Computed values

Task: estimate the r2SCAN-D4//rev-vdW-DF2 result for solid Pb(C12H28NP2Te2)2 (C12H28NP2Te2 has SMILES CC(C)P(=[Te])(N=P([Te-])(C(C)C)C(C)C)C(C)C) (C2/c molecular crystal with 4 formula units in the primitive unit cell) (remark: the same calculation in rev-vdW-DF2 missed its lab check on differences between like compounds).
Answer: sublimation energy at 0 K without ZPE 202.3 kJ/mol, latent heat of sublimation at 298 K, estimated by subtracting 2RT from the static energy 197.4 kJ/mol and D4 term of the sublimation energy excluding zero-point and thermal effects 141.5 kJ/mol

Task: estimate the HSE06 result for a pair made of a Ti-on-Si substitution and interstitial H (Ti(Si)–Hᵢ) in β-N₄Si₃ in P6₃/m (spin state with total moment 1 μB for defect charge 0 and 0 μB for defect charge -1, metastable form of the defect at charge 0).
Answer: E(0/-1) - E_VBM 1.96 eV and E_CBM - E(0/-1) 3.81 eV

Q: What does harmonic transition-state theory on RPBE//rev-vdW-DF2 give for the reaction Ir(acac)(CO)2* + O* → Ir(CO)2* + CH3C(O)2CHC(CH3)O* on Ir(111) precovered with 7.4 O per nm² (1.61 nm² cell, acac: acetylacetonate) (remark: the barrier may be far too high, as the path may not begin at the reactant's lowest pose; the barrier may be too low, as DFT didn't follow the whole path; DFT didn't follow the whole path; may be too fast, as any rise to the separated fragments isn't counted)?
A: The 200 °C forward rate constant per site at unit coverages, log10(k/s⁻¹) is -20.3, the 300 °C forward rate constant per site at unit coverages, log10(k/s⁻¹) is -14.6 and the 400 °C forward rate constant per site at unit coverages, log10(k/s⁻¹) is -10.6.

Task: estimate the PBEsol ΔSCF on r2SCAN+rVV10 geometries result for a Hf atom (bonded to 10 C and 2 Cl, and to O of the surface) of intact adsorbed HfCp2Cl2 on surface-hydroxylated m-HfO₂(1̄11) (2.3 OH_t and 2.3 OH_br per nm²) (coverage = 0.76/nm2) (remark: its lab check passed, but had no case like this; its calibration, in a metal, may not carry over; less sure for a transition metal in a compound).
Answer: Hf 4f7/2 BE (vs. E_vac of the adsorbate-free surface, one-point calibration to experiment) 21.31 eV

Q: What does HSE06 (relaxed in HSE06) give for an O vacancy holding one H in amorphous Sn-Zn oxide (Sn:Zn = 2:1) (mean over sites) (remark: a learned potential made the glass; not checked against measurements; the RPA puts such levels lower in energy; some of its traps are shallow in r2SCAN, and may ionise in a larger cell; at some sites another trap is over 1 eV lower)?
A: The E_CBM - E(+1/-1) is -0.72 eV and the +1/-1 defect level depth below the conduction band edge (positive = below E_C), after any hop to a lower-energy site in each charge state is -0.94 eV.

Task: estimate the ωB97M-V/C-PCM//B3LYP-D4 result for the aqueous cleavage of the Si-Si bond of Si(OH)₂-Si on an edge of a ten-atom silicon cage capped with H, as on a (100) face (a cluster model of silicon), by F⁻ with NH₄⁺ (with 3 extra water molecules treated explicitly, 1 mol L⁻¹ preassembled etchant, via an associative pathway) (remark: this method missed its lab check).
Answer: ΔG of the product complex vs. separated reactants (25 °C) -64.8 kJ/mol

Q: What does rev-vdW-DF2 give for the reaction Ni(dmap)* → Ni* + dmap* on Al/Ni-terminated NiAl(110) precovered with 5.3 Al(CH3) per nm² (0.94 nm² cell, dmap: 1-dimethylamino-2-propoxide) (remark: this method missed its lab check on clean surfaces' barriers; the saddle has no imaginary mode on a rigid slab; a lower path may have been missed; DFT didn't follow the whole path)?
A: The reaction barrier measured from the adsorbed reactant is 0.44 eV.

Task: estimate the ωB97M-V/SMD//B3LYP-D4 result for the second transition state in the aqueous cleavage of the Si-O bond of Si(OH)2F-OH by H2F3⁻ (3 further explicit waters, etchant at 1 mol/L, associative path; at this point: 3 H transfers).
Answer: WBI of the Si–O bond to the leaving group 0.58, charge of the central Si in Knizia's intrinsic atomic orbital scheme 1.97 e and intrinsic atomic orbital (IAO) charge of the departing oxygen -0.78 e

Task: estimate the r2SCAN+rVV10 result for the band of the C-C stretch of CH bonded to two C and Ru (mixed with the bend of CH bonded to two C and Ru; the lower in wavenumber of 2 such; 2 modes per cell) at the reacting site before the step O-Ru(EtCp)* + N2H4 → O-Ru(NHNH2)* + EtCpH (earlier: Ru(EtCp)(dmpd) binds at O-H and loses dmpd as Hdmpd; dmpd = 2,4-dimethylpentadienyl) on α-cristobalite SiO2(101) with 4.9 single silanols per nm² (1.6 nm² cell).
Answer: average length of the stretching bonds 1.434 Å, Cartesian harmonic force constant k coupling the two atoms along their bond 27.6 eV/Å² and participation of the named motion in the band 60 %

Q: What does r2SCAN+rVV10 give for a 5-atom magnesium nucleus on the surface of monolayer MoSe₂ (minimum-energy surface-parallel geometry)?
A: The smallest Mg-Mg separation within the cluster is 3.05 Å, the nearest-neighbour distance to surface Se is 2.82 Å, the sum of the Bader charges of the cluster atoms is 3.05 e, the net Hirshfeld spin moment of the cluster is 0.0 μB and the adhesion energy of the cluster to the support, without cluster relaxation energy (positive = attractive) is 3.02 eV.

Task: estimate the r2SCAN result for an O atom (bonded to 1 In and 2 Ga; 3.20 Å from the defect) at an O vacancy (charge 0; the missing O was bonded to 2 In and 1 Ga; nearest metals In at 1.8 Å, Ga at 1.8 Å, In at 2.5 Å, Ga at 3.6 Å and Ga at 3.6 Å) in amorphous In-Ga-O with In:Ga = 1:2 (remark: not checked against measurements; a learned potential made the glass; with the core hole its sign may differ).
Answer: initial-state chemical shift of the O 1s binding energy from its mean in the defect-free film -0.61 eV and initial-state O 1s core-level binding energy shift relative to the same atom in the defect-free structure 0.06 eV

Task: estimate the LDA result for antipolar orthorhombic (Pbca) HfO2 with Y on 3.12% of the cation sites and H on 1.56% of the anion sites (stress-free, one quasi-random Hf31YO63H cell) (remark: not checked against measurements).
Answer: calculated E_g (counting any defect levels) 4.19 eV